First-principles data

When an O atom (bonded to 2 In and 1 Ga; 3.34 Å from the defect) at interstitial H (charge +1; as a hydroxyl; nearest metals Ga at 2.4 Å, In at 2.6 Å, Zn at 2.8 Å, Ga at 3.2 Å and Zn at 3.3 Å) in amorphous InGaZnO4 of low density (4.75 g/cm³) is calculated with HSE06 on r2SCAN geometries (remark: such values missed their lab check; a learned potential made the glass), the ¹⁷O quadrupole coupling C_Q (eQV_zz/h) is 6.15 MHz.